First-principles data

Calculations on Mg on Ga's site near the interface of Al2O3 on Al0.25Ga0.75N(0001) (3.5 Å into the Al0.25Ga0.75N from interface 1, the Ga face, (0001), of Al0.25Ga0.75N against Al2O3) with TASK (remark: one site in one model; one charge is only metastable; involves a charge at which the stack's own anions bond to each other; the same calculation in HSE06 missed its lab check) yield an energy of the +1/0 transition level relative to the valence-band edge of Al0.25Ga0.75N of -0.81 eV. Calculations on an N vacancy plus H close to the interface between Si3N4 and a polar face of Al0.25Ga0.75N (1.4 Å deep in a-Si3N4 on N-face Al0.25Ga0.75N (000-1), interface 2) with r2SCAN meta-GGA (remark: one site in one model; one charge is only metastable; the same calculation in HSE06 missed its lab check) yield an energy of the +1/0 transition level relative to the valence-band edge of Al0.25Ga0.75N of 0.17 eV.